Formula  Space group  Case  Method  Remark  Result
MnB2  P6/mmm  -1.6% biaxial strain in the (0001) plane  PET-OMat-S (machine-learned potential)  -  energy difference ΔE with respect to the unstrained lattice 8.578 meV/atom; mean in-plane stress (negative in compression) -11.36 GPa
WMo3Se2Te6  Imm2  +1.5% shear strain between [001] and [100]  PBE0  doubtful: the k-points may have missed a band edge, or a crossing of bands  calculated energy band gap 1.7 eV
HfSnO4  Cmmm  +1.6% biaxial strain in the (100) plane  DFT-PBE  -  calculated energy band gap 2.0 eV
Ga8P3NAs4  R3m  +1.5% biaxial strain in the (0001) plane  DFT-HSE06  -  calculated energy band gap 0.0 eV
Zr2PbSi3  C2/m  -  DFT-PBE  -  mean atomic volume 19 Å³/atom
Sn2S2SeTe  P3m1  -1% biaxial strain in the (0001) plane  DFT (LDA)  -  mean atomic volume 25 Å³/atom
MgZnO2  R-3m  -3% uniaxial strain along [0001], other dimensions held  DFT-PBEsol  -  wavenumber of the lowest-lying optical phonon at the Brillouin zone centre (negative if imaginary) 185.3 cm^-1; ⟨ε∞⟩ 3.971
iridarsenite (IrAs2)  P21/c  -  DFT-PBE  -  E_form -0.4 eV atom⁻¹